half-Heusler ScNiSb (F-43m), (110) surface, 12.8 Å film
functional: DFT-HSE06
conduction band minimum below the vacuum level: 3.48 eV

FeSO₄ (Pmn2₁), (100) surface, 5.9 Å film
functional: GAM
remark: not the ground state
conduction band minimum below the vacuum level: 4.81 eV